Computed values

Crystal & Symmetry & Functional & Remark & Result \\
\hline
NbCoCu$_{4}$ & F$\bar{4}$3m & hybrid DFT (HSE06) & doubtful: a missing or small moment may come from starting with too little spin, or none & bulk elastic modulus 179 GPa \\
BaZrN$_{2}$ & P4/nmm & DFT (r2SCAN) & - & effective mass of electrons 0.32 m0 \\